| Formula | Symmetry | Case | Theory | Result |
|---|---|---|---|---|
| NiSnSe | P213 | - | RPBE | density of states N(E) averaged over approximately E$_F$ ± 0.4 eV 0.353 states/eV per atom |
| FeNi$_6$Pt | Fm-3m | - | LDA (VWN) | density of states N(E) averaged over approximately E$_F$ ± 0.2 eV 1.170 states/eV per atom; spin polarization near the Fermi level -66.43 %; largest local magnetic moment (spin contribution) 2.932 μB |
| Fe$_6$GePt | P4/mmm | -2.4% [001] uniaxial strain, lateral dimensions fixed | WC | density of states N(E) averaged over approximately E$_F$ ± 0.2 eV 0.782 states/eV per atom; spin polarization near the Fermi level -12.62 %; largest local magnetic moment (spin contribution) 2.525 μB |
| PtSe$_2$ | - | isolated sheet, fixed ZrSe$_2$ cell | DFT (PBEsol) | ionization potential 5.72 eV |